r2SCAN ΔSCF predicts that a Zn vacancy defect (Vac_Zn) in InGaZnO₄ [P2/m] (Ga and Zn ordered in rows, charge -2, atom: Ga with 5 O at 1.87 to 2.02 Å, 3.1 Å from the defect) (remark: such values missed their lab check, which had only other elements) has a Ga 2p core-level shift (CLS) referenced to the ideal bulk crystal of -0.94 eV, an initial-state contribution to the Ga 2p core-level shift relative to the perfect crystal of -0.96 eV and a final-state contribution to the Ga 2p core-level shift relative to the perfect crystal of 0.02 eV. r2SCAN ΔSCF gives a Ga atom (with a share of the trapped electrons; neighbours O at 1.87, 1.96 and 2.02 Å; nearest metal Ga at 2.63 Å; 1.26 Å from the defect) at an O vacancy (charge 0; the missing O was bonded to 2 Ga; nearest metals Ga at 1.3 Å, Ga at 1.6 Å, Ga at 3.0 Å, Ga at 3.5 Å and Ga at 3.7 Å) in amorphous form of Ga₂O₃ (remark: not checked against measurements; a learned potential made the glass; includes a lasting rearrangement of the glass) a Ga 2p binding energy relative to the average for gallium in the defect-free film of 0.07 eV.